DFT results

With CCSD(T) with measured sublimation enthalpies and rev-vdW-DF2's formation energy of the solid, we obtain for the reaction 2 Ru(dmbd)(CO)3(g) + 3/2 Si2H6(g) → Ru2Si3(s) + 6 C2H2(g) + 6 CO(g) + 17/2 H2(g) (dmbd: 2,3-dimethylbutadiene) a change in enthalpy on reaction, ΔH, at 298 K of 12.98 eV. With HSE06 ΔSCF on r2SCAN+rVV10 geometries, we obtain for an F atom (in CHF2; bonded to C; one of 2 alike) of reacted CF2 (turned into CHF2 (with H from the slab, on Si)) on hydrogen-terminated silicon (111) with one hydrogen atom on each outermost silicon atom (coverage 0.87 per nm²) (remark: not checked against measurements; other products may be lower) a F 1s core-electron binding energy shift (ΔCEBE) relative to F bound to C in an isolated CF2 molecule of -4.26 eV. Calculations on the gas-phase reaction WF6 + Si(NH2)4 → W(NHSi(NH2)3)F5 + HF (second reactant: a molecular model of an amino group; surface modeled: silicon nitride) with PBE0-D3(BJ)//ωB97X-D3(BJ) (remark: not checked against measurements; another of the model's groups binds in the highest saddle, which may lie too low) yield a ΔH‡(298 K) relative to separated reactants on the singlet surface of 55.3 kJ/mol. Calculations on an O atom (bonded to 1 In, 1 Ga and 1 Zn; 3.55 Å from the defect) at an O vacancy holding one H (charge +1; as H on metal; the missing O was bonded to 1 Ga and 2 Zn; nearest metals Zn at 1.9 Å, Ga at 1.9 Å, Zn at 2.3 Å, Zn at 3.5 Å and In at 3.6 Å) in amorphous InGaZnO_x (In/Ga/Zn molar ratio 1/1/4) with r2SCAN meta-GGA (remark: such values missed their lab check; a learned potential made the glass) yield a ¹⁷O C_Q of 5.03 MHz and an EFG asymmetry parameter η of 0.46. With binary-encounter-Bethe (BEB) theory on Hartree-Fock orbitals with an ωB97M-V threshold, we obtain for gaseous NHF (name: fluorohydridonitrogen) (remark: not checked against measurements) a total electron-impact ionization cross section at 15 eV of 0.107 Å², a total electron-impact ionization cross section at 20 eV of 0.453 Å², a total electron-impact ionization cross section at 30 eV of 1.35 Å², a total electron-impact ionization cross section at 50 eV of 2.37 Å², a total electron-impact ionization cross section at 70 eV of 2.80 Å² and a total electron-impact ionization cross section at 100 eV of 2.98 Å². With ωB97M(2)//PBE0-D3(BJ), we obtain for the gas-phase reaction Al(CH3)BrCl → AlBr + CH3Cl (remark: not checked against measurements) a reaction enthalpy at 298 K of 284.3 kJ/mol. Calculations on acac loss from adsorbed IrO(acac), giving IrO* + acac*, on Ir(211) (acac: acetylacetonate) with rev-vdW-DF2 (remark: this method puts whole depositions too far uphill) yield a reaction energy E_rxn, non-interacting separate adsorbates of -0.66 eV. With r2SCAN+rVV10, we obtain for one Re atom on suspended single-layer 1H-MoS2 with a pair of neighbouring V_S in the upper face (at the transition state for passing through) an out-of-plane position relative to the sheet center plane of -2.84 Å, a net atomic charge of Re from Bader analysis of 0.71 e, a Hirshfeld spin moment of Re of 0.73 Bohr magnetons, a total magnetization of 1 Bohr magnetons, a nearest-neighbour Re–S distance of 2.19 Å and a nearest-neighbour Re–Mo distance of 2.91 Å. With r2SCAN meta-GGA, we obtain for Hf0.5Zr0.5O2 (polar orthorhombic, Pca2_1) co-doped with Y on 3.12% and Ga on 3.12% of cation sites, with charge-compensating vacancies on 1.56% of the O sublattice (stress-free, one quasi-random Hf15Zr15YGaO63 cell, uniform polarization reversal with oxygen crossing the cation planes, through Pbcm) (remark: the same calculation in r2SCAN+rVV10 missed its lab check; real films switch at far lower fields) an E_c (intrinsic, max. path slope, forward) of 15.7 MV/cm and an intrinsic coercive field from the maximum slope of the switching path, backward of 15.5 MV/cm. Calculations on [MoO2(OH)2(H2O)](aq) + C2H2O4(aq) = [MoO2(C2O4)(H2O)2](aq) + H2O (ligand, in any protonation state: oxalate) with ωB97M-V/SMD//B3LYP-D4 with 12 explicit outer waters (remark: not checked against measurements, and ωB97M-V/SMD's mean absolute error on binding constants is 1.8 log units) yield a log K value for the reaction at 25 °C of 5.1 and a standard Gibbs energy of reaction (Δ_rG°) at 25 °C of -28.9 kJ/mol. Calculations on a (111)-cut slab of cubic ZrO2 (P-43m) with 5 cationic layers and vacuum on both sides (with 4 H2O taken up on each face per 45 Å² cell) with one-shot HSE06 on r2SCAN+rVV10 orbitals and geometries (remark: not checked against measurements; the film left that phase as it relaxed, and what it became depends on the search; some molecules are loosely bound and turn easily; sensitive to the arrangement of H; the k-mesh can miss a band edge) yield an ionization potential (IP) at the face with the higher vacuum level of 6.86 eV, a lower of the two faces' vacuum levels minus the valence band edge energy of 6.33 eV, a χ (face with higher E_vac) of 1.44 eV, an electron affinity E_ea of the termination with the lower vacuum energy of 0.91 eV and a calculated energy band gap (counting any surface states) of 5.42 eV. Calculations on the stacking fault (3,3) on (0001) in SiC [P63mc] (4H polytype, Zhdanov numbers counted towards the Si face) with r2SCAN meta-GGA yield an expansion normal to the fault plane of -0.008 Å and an electron potential-energy step across the fault, towards the cation face of -0.127 eV. With r2SCAN meta-GGA, we obtain for an O atom (bonded to 3 In; 1.80 Å from the defect) at interstitial H (charge +1; as a hydroxyl; nearest metals In at 2.6 Å, In at 2.6 Å, In at 2.9 Å, In at 3.0 Å and In at 3.2 Å) in amorphous In2O3 (remark: such values missed their lab check; a learned potential made the glass; the sign means little, as η is near 1) a ¹⁷O C_Q of 2.50 MHz and an EFG asymmetry parameter η of 0.99. With GGA-PBEsol, we obtain for the Cl-doped Σ9 (114)[1-10] symmetric tilt grain boundary in bcc Mo (1.19 solute atoms per nm²) (remark: the same calculation in r2SCAN missed its lab check) a most negative segregation energy among the sites, from the most stable site in bulk Mo (negative = attractive) of -2.32 eV. Calculations on the jump of one matrix tantalum atom into an adjacent vacant tantalum site in Ta2Si [I4/mcm, #140] (2.85 Å jump with fractional vector 0.33, -0.33, 0) with LAK + a wind-force scattering model (remark: the same calculation in r2SCAN missed its lab check; its sign is often wrong in transition metals) yield a wind effective charge–resistivity product K for current along the hop direction (negative if the atom is pushed with the electrons) of 258 μΩ·cm. Calculations on vacancy-mediated zinc diffusion in RuAl [Pm-3m, #221] (on Ru's site, paired with a vacancy of Ru, rich limits set by the pure elements or spontaneous vacancies, ignoring other compounds) with RPBE on r2SCAN geometries (remark: the same calculation in r2SCAN missed its lab check; an upper bound; diffusion in real samples may be far faster) yield a Ru-rich activation energy for diffusion via equilibrium vacancies of 3.63 eV and an Al-rich activation energy for diffusion via equilibrium vacancies of 2.36 eV. Calculations on the reaction CH2CHCHCH* + O* → CH2CHCCH* + OH* on Ru(10-15) with harmonic transition-state theory on optB88-vdW//rev-vdW-DF2 (remark: the same calculation in rev-vdW-DF2 missed its lab check on barriers) yield a common logarithm of the rate constant of the forward reaction in s⁻¹ per site, at 200 °C and unit coverages of -2.1, a common logarithm of the rate constant of the forward reaction in s⁻¹ per site, at 300 °C and unit coverages of 0.5, a common logarithm of the rate constant of the forward reaction in s⁻¹ per site, at 400 °C and unit coverages of 2.4 and a log10 of the site-normalized backward rate constant in s⁻¹ at unit coverages, 300 °C of -0.6. With rev-vdW-DF2, we obtain for SiH3SiHSiH3* on Si-terminated t-MoSi2(112) a Bader charge on the adsorbate (net) of 0.00 e, a Δφ on adsorption at 1.24 nm² per adsorbate of 0.00 eV and an upper end of the adsorbate's harmonic vibrational spectrum of 2147 cm^-1. With HISS, we obtain for substitutional lithium on the hafnium site in monoclinic HfO2 (net spin 1 μB at charge 0 and 0 μB at charge -1) a ΔQ (0/-1) of 3.63 amu^½ Å and a ΔR_max between charge states 0 and -1 of 0.28 Å. Calculations on thermal ALD of Ni2Si on Ni-terminated δ-Ni2Si(100) (b < a < c setting) using Ni(CO)4 followed by SiH3CH3 (doses: 10 Pa for 2 s then 100 Pa for 10 s, with 5 s purges) with a mean-field microkinetic model on optB88-vdW//rev-vdW-DF2 (worse than guessing on published processes) (remark: this model missed its lab check; growth from the precursor alone may be false; the model has no sink for the precursor's carbon, so any that stays limits growth; saturation is unsure, as dense layers rebuild the surface; unlimited, CVD-like growth from an endless supply of gas, off the film's composition, with solid C favoured) yield a net Ni growth per cycle at 200 °C of 150000 atoms/nm², a net Si growth per cycle at 200 °C of 300000 atoms/nm², a net Ni growth per cycle at 300 °C of 170000 atoms/nm², a net Si growth per cycle at 300 °C of 340000 atoms/nm², a net Ni growth per cycle at 400 °C of 160000 atoms/nm² and a net Si growth per cycle at 400 °C of 310000 atoms/nm². With r2SCAN+rVV10, we obtain for wurtzite Al0.75Sc0.25N:Si with 6.25% cation-site substitution and 2.08% of cation sites vacant for charge compensation ((0001) film at +3% biaxial strain, one quasi-random Al32Sc12Si3N48 cell, single domain) (remark: not checked against measurements; functionals disagree widely) a piezoelectric coefficient e33 of 3.34 C/m². Calculations on the aqueous cleavage of the Si-O bond of Si(OH)2-O in the ring Si(OH)2O(Si(OH)2O) (a cluster model of strained SiO2) by HF (3 further explicit waters, etchant at 1 mol/L, associative path) with ωB97M-V/C-PCM//B3LYP-D4 (remark: this method missed its lab check) yield a reactant-complex free energy at 25 °C, referenced to the free reactants of 10.6 kJ/mol, a G(TS1) − G(separated reactants) for Si–F bond formation with H transfer at 25 °C of 30.8 kJ/mol, a G(adduct intermediate) − G(separated reactants) at 25 °C of -15.0 kJ/mol and a relative free energy of the product complex (PC) at 25 °C, with the sum of the isolated reactants set to zero of -98.0 kJ/mol. With r2SCAN+rVV10, we obtain for the reaction O-H* + Ru(EtCp)2 → O-Ru(EtCp)* + EtCpH (Ru(EtCp)2 = bis(ethylcyclopentadienyl)ruthenium) at a full inhibitor layer of butyltrihydroxysilane (bound by Si(nBu)(OH)3 → SiC4H11O3* + H*; 2.8 per nm²) on methylated amorphous SiO2 (a model of SiOCH), with 2.8 Si-CH3 and 1.4 OH per nm² (1.45 nm² cell) (remark: one patch of a glass that a learned potential made; the slab may have a lower form) a q_B(reacting O, TS) from Bader charge analysis of -1.45 e, a q_B(reacting H, TS) from Bader charge analysis of 0.46 e, a q_B(reacting Ru, TS) from Bader charge analysis of 0.83 e and a q_B(reacting C, TS) from Bader charge analysis of -0.23 e. Calculations on a neutral La atom interacting with a neutral Os atom in vacuum (lowest electronic state found, head-on collision, by centre-of-mass energy) with scalar-relativistic ωB97M-V (remark: not checked against measurements) yield a distance of closest approach at 1000 eV of 0.765 Å and a distance of closest approach at 3000 eV of 0.566 Å. With PBEsol + Boltzmann transport with a constant relaxation time, we obtain for Nb2B3 [Cmcm, #63] (r2SCAN structure, axes c < a < b) (remark: the same calculation in r2SCAN missed its lab check on Hall coefficients for a constant mean free path) an ordinary R_H (B ∥ a, B → 0, 295 K) of -0.995 ×10⁻¹⁰ m³/C, a normal Hall coefficient at 295 K (low field along b, negative for n-type conduction) of -0.701 ×10⁻¹⁰ m³/C, a low-field ordinary Hall coefficient R_H at 295 K for B ∥ c of -2.37 ×10⁻¹⁰ m³/C and an ordinary Hall coefficient R_0 in the weak-field limit at 295 K, averaged over directions (negative for electron-like carriers) of -1.36 ×10⁻¹⁰ m³/C. With r2SCAN+rVV10, we obtain for MoOCl4 adsorbed on hydroxylated α-Al2O3(0001), with 15.3 bridging OH per nm² (coverage 0.73 per nm², intact) (remark: a bond of the surface opens) a Bader charge on the adsorbate (net, positive for electron loss) of -0.30 e and a vacuum level shift upon adsorption of 1.40 eV. Calculations on the reaction HfCl4 → HfCl2* + Cl* + Cl* (in which further bonds part too) on pristine Ta(110) (1.23 nm² cell) with rev-vdW-DF2//r2SCAN+rVV10 (remark: r2SCAN+rVV10 missed its lab check on barriers; a higher saddle may lie on the way) yield a TS energy relative to separated reactants of -2.83 eV and a max ΔE‡ from a minimum on the path of 0.04 eV. With PBE0-D3(BJ)/SMD//B3LYP-D4, we obtain for HF + Al(OH)2(SbH2)(H2O) → AlF(OH)2(H2O) + SbH3 (in water) (undissociated molecules at 1 mol/L in pure water, no explicit solvent) (remark: checked against only a few measurements; the continuum hydrates HF too weakly) a ΔG of reaction (25 °C) of -127.7 kJ/mol. Calculations on the gas-phase dissociative ionization e⁻ + Nb(NMe2)3 → Nb(NMe2)2⁺ + NMe2 + 2 e⁻ with r2SCAN-D4//ωB97X-D3(BJ) (remark: not checked against measurements) yield a thermodynamic threshold (T = 0 K) of 8.71 eV. Calculations on interstitial silicon in wurtzite GaN [P6_3mc, #186] with HSE06 hybrid DFT (remark: a lower state may be missing; the host's gap may be too narrow; this method missed its lab check) yield an E(2+/4+) - E_VBM of 1.58 eV, an E_CBM - E(2+/4+) of 1.63 eV, an E(0/2+) - E_VBM of 2.91 eV and an E_CBM - E(0/2+) of 0.31 eV. With r2SCAN+rVV10, we obtain for one He atom in fluorinated silicate glass (SiOF) containing 7 at.% F (Si36F8O68 cell) (at one cell's lowest site, centred 2.91 Å from the nearest atom of the undisturbed glass, closest contact He to O 2.92 Å, at rest) (remark: the glass is a bond-switching model) a Bader effective charge of helium of -0.01 e, a maximum host-atom displacement of 0.01 Å and a host strain energy of 0.00 eV. With ωB97M-V//ωB97X-D3(BJ), we obtain for the gas-phase dissociation NHMe⁺ (rearranged) → NMe + H⁺ (parent molecule: methylaminyl radical) (remark: not checked against measurements) a dissociation energy at 0 K of 11.08 eV.